First-principles data

## francium nickel oxide (Fr2NiO2) (space group I4/mmm, no. 139)
r2SCAN+rVV10 results
calculated width of the largest electronic gap close to EF: 1.842 eV
calculated energy separation between the highest filled and lowest empty states: 1.842 eV

## Ca-Mg-In compound Ca3MgIn12 (space group P4/mmm, no. 123), neutral V_In center (site 3 of 5), supercell size: 32 atoms
r2SCAN results
average DOS within approximately ±0.4 eV of the Fermi level: 0.449 states/eV per atom

## CdGeP2 (space group Cm, no. 8)
PBEsol results
average DOS within approximately ±0.4 eV of the Fermi level: 0.259 states/eV per atom

## triclinic CuWO4, Ta_W center, 1-in-4 replacement
PBEsol results
remark: not the ground state
substitutional energy: -0.98 eV

## titanium tin platinum selenide (TiSnPt2Se8) (space group Cm, no. 8)
rVV10 results
heat of formation: -0.50 eV/atom

## Co (space group P6/mmm), (0001) surface, 5.6 Å film
LDA results
remark: doubtful: it includes the strain energy of another functional's geometry
surface energy γ: 2.87 J m⁻²
experimental value: Co (Fm-3m): mean surface energy = 2.282 J/m² (high temperature, near melting point)

## AlB2As3(100) surface (space group I-4m2, no. 119), slab thickness = 5.3 Å
r2SCAN results
work function φ: 5.04 eV

## SnHgS2 (space group P-1), (100) surface, 3.7 Å film
SevenNet-0 (machine-learned potential) results
remark: doubtful
surface energy γ: 0.14 J m⁻²

## strontium manganese silicide (SrMnSi) (space group P4/nmm, no. 129)
r2SCAN results
atomic volume: 24.7 Å3/atom

## niobium oxide (NbO) (space group Pm-3m, no. 221), Sc_Nb center, 1-in-12 replacement
r2SCAN results
substitutional energy: -1.64 eV

## tetragonal Sr2CoOsO6(100) surface, slab thickness = 5.5 Å
HSE06 results
remark: doubtful: the cells may be in different spin or electronic states, so their differences needn't come from the stated change
electron affinity: 3.17 eV

## Au-Cu-Zn compound AuCu2Zn (space group I4/mmm, no. 139), (100) slab, slab thickness = 5.6 Å
rMS-RPBEl results
work function φ: 4.41 eV

## Ca-Y-Au compound Ca2Y2Au3 (space group R-3m, no. 166), neutral V_Y center, relative to the pure elements, supercell of 28 atoms
rVV10 results
remark: doubtful: it includes the strain energy of another functional's geometry
ΔEf: 1.52 eV

## rubidium magnesium iridium chloride (RbMgIrCl6) (space group P312, no. 149)
TASK results
calculated electronic band gap: 2.92 eV

## Pd-Au-Zn compound Pd2AuZn (space group P4/mmm, no. 123), Cu_Au center, 1-in-8 replacement
HISS results
average DOS within approximately ±0.4 eV of the Fermi level: 0.183 states/eV per atom

## SrZn2F6 (space group C2/m), neutral Zn vacancy, 36-atom cell, from the pure elements
PBEsol results
remark: doubtful
ΔEf: 7.40 eV

## Pa (space group I4/mmm, no. 139), Y_Pa center, 1-in-32 replacement
r2SCAN results
lattice parameter along the a axis: 3.933 angstrom
cell parameter along the c axis: 3.179 angstrom
mean distance between the dopant and its 10 nearest neighbours: 3.251 angstrom
relative change in volume per atom: 0.590 %

## scandium platinum zinc silicide (Sc3PtZn3Si2) (space group P-62m, no. 189)
r2SCAN+SOC results
average DOS within approximately ±0.2 eV of the Fermi level: 0.360 states/eV per atom

## KNaEuNbO5 (space group P4/nmm), (100) surface, 8.5 Å film
HSEsol results
remark: doubtful: it includes the strain energy of another functional's geometry
surface energy γ: 0.80 J m⁻²

## platinum tin telluride (PtSnTe) (space group Pca21, no. 29), (100) slab, slab thickness = 13.0 Å
LDA results
remark: doubtful: it includes the strain energy of another functional's geometry
surface energy γ: 0.97 J m⁻²

## lanthanum aluminum germanide (La2AlGe2) (space group P4/mbm, no. 127), neutral H_i center, supercell size: 30 atoms
HSE06 results
average DOS within approximately ±0.4 eV of the Fermi level: 0.393 states/eV per atom

## CaCu4Zn2, (101) film, about 8 Å thick (on the ordered crystal's own axes), with Au for the outermost Cu
PBEsol results
remark: doubtful
average DOS within approximately ±0.2 eV of the Fermi level: 0.346 states/eV per atom

## beta-CsBiS2, neutral V_Cs center, supercell size: 32 atoms
r2SCAN+D4 results
calculated width of the largest electronic gap close to EF: 1.483 eV
calculated energy separation between the highest filled and lowest empty states: 0.070 eV
experimental value: undoped CsBiS2 (β, CsSbS2 type, P21/c): band gap = 1.43 eV

## indium sulfide (In2S3), As_S center (site 3 of 3) in a sheet, 1-in-12 replacement
LDA results
calculated width of the largest electronic gap close to EF: 0.349 eV
calculated energy separation between the highest filled and lowest empty states: 0.349 eV

## yttrium iron germanide (YFeGe2) (space group R-3m, no. 166), (11-20) slab, slab thickness = 4.0 Å
HSE06 results
remark: not the ground state
work function φ: 3.98 eV

## Sc5NCl8 (space group C2/m, no. 12), neutral V_Sc center (6-fold site), supercell size: 28 atoms
HSE06 results
remark: doubtful: a hybrid seldom loses a moment, so this one has probably kept a false state from its start
calculated width of the largest electronic gap close to EF: 2.551 eV
calculated energy separation between the highest filled and lowest empty states: 0.000 eV
net μ_spin per cell: 0.000 μB
largest local spin magnetic moment μ_spin: 0.000 μB

## copper indium telluride (CuInTe2) (space group I-42d, no. 122), W_In center, doped with 25% tungsten
PBEsol results
remark: doubtful: the moment doesn't fit the electron count, so bands are partly filled on this k-mesh
net μ_spin per cell: 0.875 μB
largest local spin magnetic moment μ_spin: 0.570 μB

## TaWMo2 (space group Immm)
rMS-RPBEl results
average DOS within approximately ±0.2 eV of the Fermi level: 0.407 states/eV per atom
mean Fermi velocity ⟨vF⟩: 7.723 10⁵ m/s

## Au-Cu-Mg-Zn compound AuCu4Mg2Zn2 (space group Imm2, no. 44)
WC results
average DOS within approximately ±0.4 eV of the Fermi level: 0.282 states/eV per atom

## NiCuC4N4, isolated sheet
PBEsol results
largest local spin magnetic moment μ_spin: 0.633 μB

## ordered Cd0.5Zn0.5Se0.5Te0.5 (space group R3m, no. 160), neutral Cd_i center, relative to the pure elements, supercell of 28 atoms
PBEsol results
ΔEf: 1.18 eV

## MnFe3Co2Si2 (space group P-4m2)
PBEsol results
mixing enthalpy with respect to F-43m Mn2CoSi and F-43m Fe2CoSi: -6.731 meV atom⁻¹